Relaxed structures from a DFT study of a Ga vacancy near the interface of Al2SiO5 on GaN(0001)

They can include metastable forms and reference structures, such as a clean host or a free molecule. Learned potentials proposed many of the starting structures, and made any amorphous part.

A periodic cell (Al30Ga74H4N75O76Si15, charge +1, net moment 2 μB), relaxed in HSE06:
274
Lattice="11.4785 0 0 -0.4415 11.47 0 0.5053 -0.5656 23.5528" pbc="T T T"
N 0.455 1.674 0.03
N 1.014 10.148 0.039
N 3.589 0.931 0.053
N 2.691 3.976 0.093
N 8.07 5.569 0.101
N 10.287 7.855 0.057
N 7.251 8.649 0.088
N 9.39 10.886 0.102
Ga 8.443 0.713 0.538
Ga 7.562 3.744 0.546
Ga 3.673 7.554 0.524
Ga 5.387 1.472 0.554
Ga 10.668 3.009 0.621
Ga 4.507 4.522 0.589
Ga 1.414 5.309 0.621
Ga 9.88 6.025 0.612
Ga 6.717 6.865 0.639
Ga 0.591 8.347 0.631
Ga 5.858 9.879 0.581
Ga 2.834 10.557 0.586
Ga 2.236 2.194 0.675
Ga 8.964 9.096 0.739
Ga -0.316 11.391 0.705
N 8.492 0.705 2.517
N 5.412 1.461 2.521
N 7.613 3.76 2.516
N 3.645 7.576 2.536
N 2.304 2.206 2.601
N 10.701 3 2.576
N 4.529 4.517 2.566
N 1.442 5.317 2.573
N 9.846 6.061 2.575
N 6.745 6.834 2.603
N 0.584 8.345 2.575
N 5.867 9.896 2.557
N 2.782 10.626 2.556
N -0.32 11.393 2.629
N 8.978 9.114 2.659
Ga 6.737 0.198 3.185
Ga 3.651 0.936 3.187
Ga 0.54 1.72 3.229
Ga 8.932 2.491 3.171
Ga 5.858 3.245 3.162
Ga 2.755 4.012 3.169
Ga 11.161 4.785 3.205
Ga 8.074 5.546 3.172
Ga 4.971 6.309 3.172
Ga 1.906 7.08 3.215
Ga 10.306 7.83 3.239
Ga 7.184 8.621 3.208
Ga 4.106 9.358 3.177
Ga 1.028 10.125 3.222
Ga 9.381 10.916 3.227
N 6.756 0.198 5.147
N 3.659 0.95 5.142
N 8.96 2.507 5.133
N 5.883 3.25 5.128
N 2.759 4.011 5.129
N 8.093 5.56 5.142
N 0.565 1.724 5.172
N 11.18 4.793 5.159
N 4.992 6.316 5.171
N 1.908 7.088 5.169
N 10.313 7.848 5.197
N 7.201 8.626 5.174
N 4.114 9.377 5.155
N 1.027 10.133 5.177
N 9.4 10.919 5.176
Ga 5.418 1.465 5.746
Ga 4.523 4.5 5.703
Ga 6.782 6.839 5.741
Ga 0.142 -0.062 5.799
Ga 8.519 0.731 5.772
Ga 2.338 2.228 5.786
Ga 10.732 3.012 5.778
Ga 7.649 3.784 5.761
Ga 1.468 5.303 5.796
Ga 9.86 6.058 5.797
Ga 3.661 7.609 5.766
Ga 0.603 8.36 5.837
Ga 8.975 9.127 5.794
Ga 5.872 9.889 5.804
Ga 2.788 10.644 5.811
N 8.531 0.758 7.72
N 5.415 1.483 7.698
N 2.352 2.217 7.732
N 10.757 3.028 7.729
N 7.66 3.817 7.737
N 4.53 4.497 7.675
N 1.492 5.33 7.74
N 11.63 -0.065 7.752
N 9.864 6.062 7.756
N 6.773 6.854 7.761
N 3.704 7.587 7.766
N 0.644 8.363 7.805
N 8.99 9.127 7.753
N 5.881 9.896 7.778
N 2.8 10.632 7.776
Ga 5.008 6.265 8.037
Ga 5.884 3.258 8.233
Ga 6.759 0.248 8.321
Ga 9.002 2.54 8.349
Ga 9.406 10.939 8.346
Ga 3.667 0.952 8.392
Ga 0.581 1.729 8.368
Ga 2.763 4.007 8.432
Ga 11.226 4.801 8.387
Ga 8.1 5.604 8.398
Ga 10.337 7.847 8.362
Ga 7.231 8.646 8.408
Ga 4.114 9.366 8.444
Ga 1.964 7.069 8.456
Ga 1.035 10.165 8.453
N 6.735 0.35 10.243
N 5.927 3.367 10.23
N 0.531 1.703 10.308
N 9.02 2.603 10.319
N 2.653 3.956 10.287
N 11.242 4.822 10.338
N 10.381 7.835 10.299
N 9.36 11.006 10.284
N 3.67 0.948 10.36
N 8.104 5.697 10.39
N 2.069 7.082 10.433
N 7.298 8.74 10.368
N 4.113 9.363 10.392
N 5.313 4.505 10.498
N 1.013 10.193 10.452
Ga 8.483 0.823 10.869
Ga 2.309 2.251 10.889
Ga 7.726 3.886 10.876
Ga 9.949 6.076 10.922
Ga 9.107 9.206 10.932
Ga 5.889 9.997 10.869
Ga 11.534 -0.018 10.988
Ga 5.38 1.528 10.954
Ga 10.81 3.047 10.955
Ga 1.593 5.275 11.009
Ga 0.647 8.354 10.957
Ga 2.816 10.663 11.116
Ga 7.108 7.093 11.291
Ga 3.645 7.743 11.376
O 5.38 7.063 11.857
H 9.559 9.174 12.394
O 5.728 10.475 12.579
O 8.29 1.136 12.74
O 2.162 1.808 12.694
O 7.497 3.906 12.727
O 9.842 5.484 12.736
O 11.027 0.314 12.828
O 5.411 1.875 12.795
O 0.826 8.17 12.755
O 11.152 3.086 12.886
O 1.236 5.439 12.924
O 3.066 10.278 12.902
O 3.68 3.936 13.142
O 7.819 7.076 13.222
O 3.434 7.31 13.288
Al 7.053 2.269 13.401
Al 0.58 1.645 13.523
Al 11.229 4.736 13.51
Al 8.226 5.351 13.502
Al 3.74 2.178 13.607
Al 9.421 0.114 13.697
Al 5.2 7.133 13.657
O 7.992 10.04 13.741
Si 6.315 10.041 13.972
Al 2.095 6.495 14.051
Si 0.381 8.702 14.194
O 5.927 8.528 14.373
Al 8.561 8.469 14.403
O 10.297 8.572 14.429
Si 2.698 10.694 14.408
Si 4.145 4.553 14.529
O 5.362 5.592 14.459
O 3.399 0.79 14.632
O 1.161 10.073 14.569
O 7.234 2.416 15.071
O 8.444 4.95 15.137
O 1.034 7.448 15.121
O 6.014 11.078 15.126
O 0.742 1.637 15.196
O 9.625 0.617 15.28
O 4.245 3.101 15.309
O 11.088 5.201 15.252
O 2.868 5.326 15.312
O 3.483 10.196 15.837
Si 9.686 4.84 16.085
O 8.278 8.806 16.087
Al 11.493 6.785 16.529
Si 6.804 2.369 16.57
Al 5.177 10.908 16.616
Al 1.216 1.115 16.72
O 9.923 3.441 16.841
Al 9.495 0.974 16.886
O 5.516 1.354 16.874
Al 3.973 2.267 16.858
Al 2.528 4.792 17.093
O 9.756 6.146 17.082
O 0.828 10.791 17.051
O 1.455 3.346 17.153
O 6.52 3.762 17.28
O 11.142 8.31 17.274
O 2.867 1.03 17.37
Al 2.67 10.633 17.424
O 7.93 1.58 17.513
O 1.386 6.135 17.501
Si 8.082 9.457 17.524
O 6.502 9.972 17.61
Al 11.366 3.203 17.819
O 3.905 3.789 17.85
O 3.877 6.655 17.828
O 6.667 6.704 17.81
O 11.102 1.347 17.889
O 8.977 10.907 17.917
Si 0.4 9.503 17.973
O 1.996 9.034 18.196
O 4.248 10.708 18.194
Al 8.381 6.674 18.281
Al 2.372 7.298 18.504
Si 5.3 6.887 18.622
Al 5.509 4.038 18.671
O 8.483 8.391 18.655
Al 10.609 -0.003 19.22
Al 5.54 10.061 19.209
Al 7.454 1.64 19.302
O 11.113 4.059 19.284
O 11.199 10.132 19.261
O 8.687 5.301 19.379
O 5.068 8.312 19.41
O 5.372 5.536 19.624
O 7.173 -0.045 19.727
O 8.938 2.556 19.693
O 6.138 2.712 19.689
Si 9.589 4.093 19.845
O 2.05 6.959 20.131
O 10.608 0.84 20.847
O 5.387 10.166 21.106
O 1.729 -0.376 21.298
O 1.339 2.585 21.304
O 2.296 4.747 21.34
O 9.37 7.492 21.292
O 7.468 1.521 21.434
O 4.515 2.535 21.436
O 9.998 3.76 21.429
O 11.527 5.96 21.398
O 6.42 7.494 21.391
O 2.978 9.075 21.367
O 8.037 10.016 21.384
Si 7.214 -0.435 21.473
Al 9.339 2.039 21.531
O 6.676 4.336 21.512
Al 5.748 5.849 21.543
Si 2.534 6.359 21.528
O 4.132 6.696 21.518
Al 4.681 8.5 21.502
O 0.301 8.607 21.469
Si 6.135 2.812 21.563
Al 0.375 4.241 21.587
Al 0.78 0.977 21.714
Al 2.976 3.202 21.808
Si 10.848 7.33 21.839
Al 7.924 8.286 21.753
Si 1.553 9.592 21.812
H 4.071 0.372 22.586
H 8.558 5.008 22.636
H 9.874 10.251 22.637
N 7.172 -0.35 23.346
N 9.427 1.912 23.428
N 6.29 2.664 23.436
N 2.333 6.532 23.359
N 11.686 4.183 23.528
N 5.509 5.713 23.542
N 4.656 8.751 23.497

A periodic cell (Al30Ga74H4N75O76Si15, net moment 1 μB), relaxed in HSE06:
274
Lattice="11.4785 0 0 -0.4415 11.47 0 0.5053 -0.5656 23.5528" pbc="T T T"
N 3.588 0.929 0.032
N 0.995 10.141 0.043
N 0.47 1.668 0.059
N 2.696 3.968 0.09
N 8.074 5.556 0.087
N 10.284 7.851 0.068
N 7.239 8.608 0.054
N 9.382 10.875 0.078
Ga 8.46 0.727 0.495
Ga 5.385 1.494 0.499
Ga 7.574 3.735 0.547
Ga 3.638 7.54 0.531
Ga 10.687 3.009 0.638
Ga 4.508 4.517 0.582
Ga 1.417 5.3 0.625
Ga 9.878 6.009 0.606
Ga 6.697 6.829 0.626
Ga 5.849 9.836 0.557
Ga 2.819 10.558 0.584
Ga 2.244 2.197 0.685
Ga 0.586 8.338 0.653
Ga 8.939 9.086 0.722
Ga -0.331 11.384 0.713
N 8.473 0.691 2.476
N 5.399 1.448 2.479
N 7.601 3.742 2.515
N 3.618 7.566 2.53
N 5.849 9.885 2.522
N 2.758 10.621 2.547
N 2.294 2.197 2.61
N 10.692 2.984 2.585
N 4.512 4.501 2.554
N 1.429 5.298 2.577
N 9.83 6.044 2.564
N 6.724 6.814 2.582
N 0.563 8.338 2.585
N 8.95 9.105 2.637
N -0.344 11.383 2.631
Ga 6.719 0.188 3.16
Ga 3.645 0.926 3.183
Ga 0.528 1.705 3.239
Ga 8.916 2.469 3.163
Ga 5.836 3.231 3.154
Ga 2.751 4.001 3.185
Ga 11.144 4.77 3.203
Ga 8.051 5.53 3.167
Ga 4.947 6.293 3.162
Ga 1.884 7.067 3.219
Ga 10.277 7.82 3.224
Ga 7.158 8.6 3.194
Ga 4.082 9.346 3.164
Ga 1.006 10.12 3.228
Ga 9.353 10.903 3.218
N 6.727 0.182 5.121
N 3.632 0.932 5.138
N 8.933 2.464 5.12
N 5.839 3.233 5.118
N 2.747 3.993 5.149
N 11.147 4.763 5.149
N 8.057 5.531 5.122
N 4.95 6.296 5.127
N 7.16 8.603 5.145
N 4.076 9.36 5.128
N 0.54 1.701 5.184
N 1.868 7.069 5.162
N 10.271 7.834 5.172
N 0.991 10.126 5.176
N 9.366 10.898 5.163
Ga 7.614 3.743 5.737
Ga 4.514 4.514 5.745
Ga 6.722 6.808 5.739
Ga 11.575 -0.084 5.815
Ga 8.484 0.696 5.787
Ga 5.394 1.448 5.75
Ga 2.313 2.207 5.79
Ga 10.693 2.983 5.779
Ga 1.431 5.281 5.775
Ga 9.823 6.04 5.764
Ga 3.639 7.58 5.769
Ga 0.559 8.348 5.816
Ga 8.927 9.107 5.781
Ga 5.832 9.87 5.78
Ga 2.759 10.623 5.807
N 8.492 0.698 7.739
N 5.38 1.451 7.693
N 10.704 2.987 7.731
N 7.621 3.743 7.685
N 4.512 4.515 7.726
N 1.439 5.286 7.722
N 9.837 6.04 7.707
N 6.723 6.805 7.687
N 3.635 7.577 7.71
N 8.93 9.105 7.732
N 5.824 9.87 7.737
N 11.564 -0.087 7.776
N 2.31 2.201 7.757
N 0.571 8.363 7.77
N 2.751 10.621 7.771
Ga 6.713 0.198 8.342
Ga 5.843 3.237 8.272
Ga 2.752 4.005 8.335
Ga 8.058 5.538 8.29
Ga 4.953 6.304 8.317
Ga 10.27 7.83 8.337
Ga 7.159 8.587 8.349
Ga 3.644 0.926 8.397
Ga 0.526 1.701 8.381
Ga 8.944 2.482 8.367
Ga 11.161 4.769 8.354
Ga 1.891 7.063 8.383
Ga 4.066 9.331 8.421
Ga 0.989 10.15 8.449
Ga 9.348 10.878 8.411
N 6.021 3.07 10.178
N 8.079 5.551 10.221
N 4.988 6.535 10.237
N 6.703 0.225 10.269
N 0.493 1.688 10.342
N 8.97 2.497 10.331
N 2.498 3.943 10.274
N 11.175 4.768 10.31
N 1.887 7.067 10.32
N 10.292 7.818 10.265
N 7.156 8.583 10.291
N 3.637 0.913 10.368
N 4.061 9.301 10.376
N 9.302 10.871 10.387
N 0.97 10.193 10.45
Ga 9.837 6.055 10.849
Ga 2.275 2.148 10.921
Ga 7.648 3.814 10.882
Ga 6.762 6.79 10.904
Ga 0.554 8.351 10.905
Ga 5.839 9.877 10.897
Ga 11.473 -0.059 11.042
Ga 8.433 0.725 10.958
Ga 5.375 1.43 10.994
Ga 10.718 3.014 10.981
Ga 1.419 5.354 11.024
Ga 8.919 9.035 10.988
Ga 2.796 10.589 11.11
Ga 3.588 7.538 11.163
H 9.071 8.683 12.473
O 5.999 10.32 12.611
O 2.182 2.006 12.749
O 7.575 3.83 12.713
O 9.784 5.679 12.688
O 6.853 6.411 12.672
O 0.836 8.264 12.691
O 8.314 1.083 12.827
O 5.436 1.826 12.814
O 11.049 0.374 12.895
O 11.1 3.167 12.885
O 1.167 5.473 12.902
O 3.521 7.127 12.928
O 3.274 10.452 12.873
O 3.96 4.06 13.093
Al 7.084 2.268 13.426
Al 0.58 1.763 13.533
Al 11.11 4.838 13.513
Al 8.192 5.43 13.518
Al 3.82 2.302 13.638
Al 9.47 0.179 13.877
Al 2.229 6.538 13.894
O 8.142 10.066 14
Si 6.452 10.052 14.096
Si 0.545 8.797 14.162
Al 6.328 7.011 14.28
Si 2.847 10.807 14.372
Si 4.276 4.67 14.537
O 1.327 10.177 14.458
O 3.433 0.902 14.642
O 8.108 7.008 14.627
O 5.942 8.624 14.618
O 10.503 8.799 14.556
O 5.556 5.562 14.836
O 8.825 4.465 14.855
Al 8.828 8.604 14.86
O 1.194 7.518 15.038
O 7.112 2.405 15.101
O 6.492 -0.311 15.167
O 0.755 1.73 15.205
O 2.975 5.472 15.215
O 4.152 3.198 15.31
O 11.205 5.27 15.288
O 9.694 0.761 15.448
O 3.554 10.292 15.831
Si 9.779 4.772 16.05
Al 0.127 6.781 16.411
O 8.585 9.226 16.415
Al 1.112 0.89 16.605
Si 6.692 2.432 16.601
Al 5.182 11.064 16.651
O 5.366 1.472 16.907
Al 3.722 2.371 16.856
O 10.103 3.397 16.896
O 0.786 10.63 16.897
Al 9.508 1.341 17.006
Al 2.756 5.005 17.044
O 9.676 6.124 16.968
O 1.726 3.512 17.051
O 6.572 3.879 17.248
O 2.727 0.991 17.347
O 1.459 6.197 17.439
O 11.174 8.18 17.36
Al 2.665 10.637 17.383
O 7.819 1.639 17.553
Al 11.677 3.257 17.77
O 3.89 6.597 17.751
O 6.7 6.781 17.768
Si 8.144 9.695 17.835
O 6.535 10.128 17.777
O 11.297 1.399 17.9
O 3.979 3.856 17.873
Si 0.401 9.445 17.953
O 9.375 -0.289 18.224
Al 8.425 6.737 18.236
O 2.026 9.058 18.18
O 4.214 10.771 18.209
Al 2.408 7.333 18.465
Al 5.561 4.08 18.643
Si 5.317 6.895 18.564
O 8.451 8.445 18.825
O 11.303 4.109 19.236
Al 5.445 10.061 19.228
O 11.245 10.19 19.202
Al 10.752 0.141 19.256
O 8.817 5.321 19.293
O 4.971 8.303 19.316
Al 7.544 1.724 19.405
O 9.154 2.557 19.511
O 5.395 5.585 19.59
O 6.209 2.812 19.671
Si 9.739 4.106 19.71
O 7.099 0.073 19.97
O 2.066 6.976 20.072
O 10.685 0.901 20.904
O 5.352 10.03 21.09
O 1.741 -0.371 21.307
O 1.417 2.571 21.313
O 10.098 3.831 21.335
O 2.322 4.731 21.315
O 9.392 7.313 21.313
O 7.652 1.947 21.372
O 4.608 2.621 21.429
O 6.357 7.491 21.367
O 2.931 9.051 21.374
O 8.037 9.854 21.356
Al 9.429 2.143 21.536
Si 6.241 2.927 21.53
O 6.699 4.47 21.525
Al 5.672 5.87 21.526
O 0.285 6.031 21.482
Si 2.418 6.358 21.508
O 4.052 6.678 21.518
Al 4.611 8.435 21.523
O 0.235 8.652 21.463
Si 6.756 10.805 21.485
Al 0.455 4.237 21.563
Al 7.93 8.139 21.708
Al 0.831 0.995 21.757
Al 3.047 3.212 21.797
Si 1.522 9.595 21.821
Si 10.877 7.322 21.866
H 4.046 0.368 22.567
H 8.539 4.999 22.622
H 9.89 10.231 22.615
N 7.179 -0.342 23.26
N 9.467 1.933 23.434
N 6.314 2.69 23.431
N 2.314 6.526 23.376
N 11.694 4.174 23.514
N 5.475 5.717 23.542
N 4.631 8.741 23.496

A periodic cell (Al30Ga74H4N75O76Si15, net moment 3 μB), relaxed in HSE06:
274
Lattice="11.4785 0 0 -0.4415 11.47 0 0.5053 -0.5656 23.5528" pbc="T T T"
N 3.588 0.928 0.032
N 0.995 10.141 0.043
N 0.47 1.668 0.059
N 2.696 3.968 0.09
N 8.074 5.556 0.087
N 10.284 7.851 0.068
N 7.239 8.608 0.054
N 9.382 10.875 0.078
Ga 8.459 0.727 0.495
Ga 5.385 1.494 0.499
Ga 7.573 3.734 0.547
Ga 3.639 7.54 0.531
Ga 10.686 3.008 0.638
Ga 4.507 4.517 0.582
Ga 1.417 5.3 0.625
Ga 9.877 6.009 0.606
Ga 6.697 6.829 0.626
Ga 5.848 9.836 0.557
Ga 2.819 10.558 0.584
Ga 2.244 2.196 0.685
Ga 0.586 8.338 0.653
Ga 8.939 9.086 0.722
Ga -0.331 11.384 0.713
N 8.473 0.691 2.476
N 5.399 1.448 2.479
N 7.601 3.742 2.515
N 3.618 7.566 2.53
N 5.848 9.885 2.522
N 2.758 10.621 2.547
N 2.293 2.197 2.61
N 10.692 2.984 2.585
N 4.512 4.501 2.554
N 1.429 5.298 2.577
N 9.83 6.044 2.564
N 6.724 6.814 2.582
N 0.563 8.338 2.585
N 8.95 9.104 2.637
N -0.344 11.383 2.63
Ga 6.719 0.188 3.16
Ga 3.644 0.926 3.182
Ga 0.528 1.705 3.239
Ga 8.915 2.469 3.163
Ga 5.836 3.231 3.154
Ga 2.751 4.001 3.185
Ga 11.144 4.77 3.203
Ga 8.051 5.53 3.167
Ga 4.947 6.293 3.162
Ga 1.884 7.067 3.219
Ga 10.277 7.82 3.224
Ga 7.158 8.6 3.194
Ga 4.082 9.346 3.164
Ga 1.006 10.12 3.228
Ga 9.352 10.903 3.218
N 6.727 0.182 5.12
N 3.632 0.932 5.138
N 8.933 2.464 5.119
N 5.839 3.233 5.118
N 2.747 3.994 5.149
N 11.146 4.763 5.149
N 8.056 5.531 5.122
N 4.95 6.296 5.127
N 7.159 8.603 5.145
N 4.076 9.36 5.128
N 0.54 1.701 5.184
N 1.868 7.069 5.162
N 10.271 7.834 5.171
N 0.991 10.126 5.176
N 9.366 10.898 5.162
Ga 7.614 3.743 5.737
Ga 4.515 4.514 5.746
Ga 6.722 6.808 5.74
Ga 11.575 -0.084 5.815
Ga 8.484 0.696 5.786
Ga 5.394 1.447 5.75
Ga 2.313 2.207 5.79
Ga 10.692 2.983 5.779
Ga 1.431 5.281 5.775
Ga 9.823 6.04 5.764
Ga 3.639 7.58 5.769
Ga 0.558 8.348 5.816
Ga 8.927 9.107 5.78
Ga 5.831 9.87 5.78
Ga 2.759 10.623 5.807
N 8.492 0.698 7.738
N 5.38 1.45 7.692
N 10.704 2.987 7.73
N 7.622 3.742 7.685
N 4.512 4.515 7.728
N 1.438 5.286 7.721
N 9.836 6.04 7.707
N 6.723 6.805 7.687
N 3.634 7.577 7.71
N 8.93 9.105 7.732
N 5.824 9.87 7.737
N 11.564 -0.086 7.776
N 2.31 2.202 7.757
N 0.57 8.363 7.77
N 2.75 10.621 7.771
Ga 6.713 0.197 8.342
Ga 5.844 3.236 8.273
Ga 2.751 4.006 8.335
Ga 8.057 5.537 8.29
Ga 4.952 6.305 8.318
Ga 10.27 7.83 8.337
Ga 7.159 8.587 8.35
Ga 3.644 0.926 8.397
Ga 0.526 1.701 8.381
Ga 8.944 2.482 8.367
Ga 11.16 4.769 8.354
Ga 1.891 7.063 8.383
Ga 4.065 9.331 8.421
Ga 0.989 10.15 8.449
Ga 9.348 10.878 8.41
N 6.028 3.061 10.178
N 8.078 5.55 10.221
N 4.987 6.542 10.237
N 6.704 0.221 10.269
N 0.493 1.688 10.341
N 8.972 2.495 10.331
N 2.494 3.944 10.274
N 11.173 4.769 10.31
N 1.885 7.068 10.32
N 10.291 7.818 10.265
N 7.156 8.582 10.292
N 3.638 0.914 10.368
N 4.06 9.303 10.376
N 9.303 10.871 10.386
N 0.969 10.192 10.451
Ga 9.835 6.055 10.848
Ga 2.275 2.148 10.921
Ga 7.651 3.811 10.882
Ga 6.762 6.79 10.905
Ga 0.553 8.35 10.906
Ga 5.839 9.875 10.897
Ga 11.473 -0.059 11.042
Ga 8.434 0.724 10.957
Ga 5.377 1.427 10.995
Ga 10.719 3.014 10.98
Ga 1.416 5.356 11.024
Ga 8.92 9.036 10.987
Ga 2.795 10.591 11.11
Ga 3.587 7.541 11.164
H 9.074 8.691 12.473
O 5.997 10.319 12.612
O 2.182 2.006 12.749
O 7.575 3.829 12.713
O 9.782 5.679 12.688
O 6.852 6.41 12.673
O 0.839 8.261 12.692
O 8.314 1.083 12.826
O 5.436 1.825 12.814
O 11.049 0.374 12.895
O 11.1 3.167 12.885
O 1.165 5.473 12.902
O 3.52 7.127 12.928
O 3.273 10.452 12.873
O 3.961 4.06 13.091
Al 7.083 2.267 13.426
Al 0.58 1.763 13.532
Al 11.109 4.838 13.513
Al 8.191 5.43 13.518
Al 3.82 2.301 13.638
Al 9.469 0.179 13.877
Al 2.226 6.539 13.893
O 8.14 10.067 14
Si 6.451 10.052 14.096
Si 0.544 8.797 14.163
Al 6.328 7.011 14.281
Si 2.847 10.807 14.372
Si 4.275 4.67 14.536
O 1.326 10.177 14.458
O 3.432 0.901 14.641
O 8.108 7.009 14.626
O 5.942 8.624 14.619
O 10.501 8.802 14.554
O 5.555 5.563 14.836
O 8.823 4.466 14.856
Al 8.827 8.605 14.859
O 1.192 7.518 15.04
O 7.111 2.405 15.101
O 6.49 -0.31 15.166
O 0.754 1.73 15.205
O 2.974 5.472 15.214
O 4.151 3.198 15.309
O 11.205 5.268 15.287
O 9.693 0.762 15.447
O 3.553 10.292 15.831
Si 9.779 4.771 16.05
Al 0.125 6.78 16.412
O 8.585 9.227 16.415
Al 1.111 0.889 16.605
Si 6.691 2.432 16.6
Al 5.181 11.064 16.651
O 5.364 1.473 16.907
Al 3.72 2.372 16.856
O 10.102 3.396 16.895
O 0.785 10.629 16.896
Al 9.507 1.343 17.005
Al 2.756 5.006 17.043
O 9.677 6.122 16.968
O 1.727 3.511 17.051
O 6.571 3.879 17.248
O 2.726 0.99 17.346
O 1.458 6.196 17.439
O 11.173 8.179 17.36
Al 2.664 10.637 17.383
O 7.818 1.639 17.552
Al 11.678 3.257 17.769
O 3.889 6.597 17.751
O 6.7 6.781 17.767
Si 8.143 9.696 17.834
O 6.534 10.128 17.776
O 11.297 1.398 17.899
O 3.979 3.857 17.872
Si 0.4 9.444 17.953
O 9.374 -0.288 18.224
Al 8.425 6.737 18.235
O 2.025 9.058 18.18
O 4.213 10.771 18.209
Al 2.407 7.332 18.465
Al 5.561 4.08 18.643
Si 5.317 6.895 18.563
O 8.451 8.445 18.823
O 11.303 4.109 19.235
Al 5.445 10.061 19.228
O 11.244 10.19 19.202
Al 10.751 0.141 19.255
O 8.818 5.321 19.293
O 4.971 8.303 19.315
Al 7.543 1.724 19.404
O 9.153 2.557 19.51
O 5.395 5.585 19.59
O 6.208 2.811 19.671
Si 9.739 4.106 19.71
O 7.098 0.073 19.969
O 2.066 6.976 20.072
O 10.684 0.9 20.903
O 5.351 10.031 21.09
O 1.74 -0.371 21.307
O 1.416 2.571 21.313
O 10.097 3.83 21.334
O 2.321 4.731 21.315
O 9.392 7.315 21.312
O 7.651 1.946 21.372
O 4.607 2.621 21.429
O 6.357 7.492 21.367
O 2.932 9.051 21.375
O 8.036 9.855 21.356
Al 9.428 2.143 21.536
Si 6.24 2.927 21.53
O 6.699 4.469 21.524
Al 5.673 5.87 21.525
O 0.282 6.03 21.481
Si 2.419 6.358 21.508
O 4.052 6.678 21.518
Al 4.612 8.435 21.524
O 0.235 8.652 21.463
Si 6.755 10.806 21.485
Al 0.454 4.237 21.563
Al 7.93 8.14 21.708
Al 0.83 0.994 21.757
Al 3.046 3.212 21.797
Si 1.522 9.595 21.821
Si 10.876 7.322 21.866
H 4.046 0.366 22.566
H 8.539 4.999 22.622
H 9.89 10.23 22.614
N 7.179 -0.342 23.26
N 9.466 1.932 23.434
N 6.313 2.69 23.431
N 2.314 6.527 23.375
N 11.693 4.174 23.514
N 5.475 5.717 23.542
N 4.631 8.741 23.496
